When K2P3 (space group Fmmm) is calculated with a learned potential, at 300 K with vibrations, on a structure that the potential relaxed and DFT didn't, the volume at 300 K with vibrations by a learned potential is 28.48 Å³ per atom.
We ran a learned potential, at 300 K with vibrations, on a structure that the potential relaxed and DFT didn't on KMgAsO₃ (space group P2₁3) and found that its volume at 300 K with vibrations by a learned potential is 15.22 Å³ per atom.
We ran a learned potential, at 300 K with vibrations, on a structure that the potential relaxed and DFT didn't on Ni₃InAs (space group P6̄m2) and found that its volume at 300 K with vibrations by a learned potential is 14.24 Å³ per atom.
When Nb₃AsTe₃ (space group P6₃/m) is calculated with a learned potential, at 300 K with vibrations, on a structure that the potential relaxed and DFT didn't, the volume at 300 K with vibrations by a learned potential is 23.88 Å³ per atom.
When Rh₃Pb₇ (space group Im3̄m) is calculated with a learned potential, at 300 K with vibrations, on a structure that the potential relaxed and DFT didn't, the volume at 300 K with vibrations by a learned potential is 22.97 Å³ per atom.
We ran a learned potential, at 300 K with vibrations, on a structure that the potential relaxed and DFT didn't on TbPdIn (space group P6̄2m) and found that its volume at 300 K with vibrations by a learned potential is 21.61 Å³ per atom.
When ScZrGe2 (space group Cmcm) is calculated with a learned potential, at 300 K with vibrations, on a structure that the potential relaxed and DFT didn't, the volume at 300 K with vibrations by a learned potential is 19.67 Å³ per atom.
When La₂Hg₂Cd₁₂Zn₃ (space group R3̄m) is calculated with a learned potential, at 300 K with vibrations, on a structure that the potential relaxed and DFT didn't, the volume at 300 K with vibrations by a learned potential is 21.45 Å³ per atom.
We ran a learned potential, at 300 K with vibrations, on a structure that the potential relaxed and DFT didn't on LiCu₂Ga₄ (space group P4/mmm) and found that its volume at 300 K with vibrations by a learned potential is 15.33 Å³ per atom.
We ran a learned potential, at 300 K with vibrations, on a structure that the potential relaxed and DFT didn't on Zr₃B₄C (space group R3̄m) and found that its volume at 300 K with vibrations by a learned potential is 10.92 Å³ per atom.
When Ag₃Tl₇ (space group P6₃mc) is calculated with a learned potential, at 300 K with vibrations, on a structure that the potential relaxed and DFT didn't, the volume at 300 K with vibrations by a learned potential is 24.94 Å³ per atom.
When Pd₃Al₇ (space group Im3̄m) is calculated with a learned potential, at 300 K with vibrations, on a structure that the potential relaxed and DFT didn't, the volume at 300 K with vibrations by a learned potential is 16.59 Å³ per atom.
We ran a learned potential, at 300 K with vibrations, on a structure that the potential relaxed and DFT didn't on BaRh₄Bi₁₂ (space group Im3̄) and found that its volume at 300 K with vibrations by a learned potential is 27.28 Å³ per atom.
We ran a learned potential, at 300 K with vibrations, on a structure that the potential relaxed and DFT didn't on LuCd₂ (space group P6/mmm) and found that its volume at 300 K with vibrations by a learned potential is 23.09 Å³ per atom.
When Cu₄AsP (space group P4/mmm) is calculated with a learned potential, at 300 K with vibrations, on a structure that the potential relaxed and DFT didn't, the volume at 300 K with vibrations by a learned potential is 14.59 Å³ per atom.
When NdGdB₂O₆ (space group P2₁/m) is calculated with a learned potential, at 300 K with vibrations, on a structure that the potential relaxed and DFT didn't, the volume at 300 K with vibrations by a learned potential is 11.33 Å³ per atom.